First-principles data

LaYAl2O6 (R32) was studied in MACE-MPA-0+D3(BJ) (machine-learned potential) (remark: without LO-TO splitting), where its highest Γ-point phonon frequency equals 755 1/cm.
Within DFT (PBE), Nb2CSn MAX phase (P63/mmc) is found to have an average volume per atom of 16 Å3/atom.
monoclinic Sn4SSe2Te (Pm) was studied in rev-vdW-DF2, where its heat of formation equals -0.4 eV per atom.
Within GW (G₀W₀@PBE), tetragonal SiZrO4 (I-4m2) ((001) in-plane biaxial strain of -3.6%) is found to have a calculated minimum direct band gap of 5.176 eV.